Computed values

RuCoSi₂ in P4/mmm, No. 123 by DFT (PBEsol) → volume 11.4 Å³ per atom
Ca2MoWO8 in I-4 by PET-OMAD-S (machine-learned potential) → transverse speed of sound in a polycrystal 2.510 km/s, elastic Debye temperature 357.9 K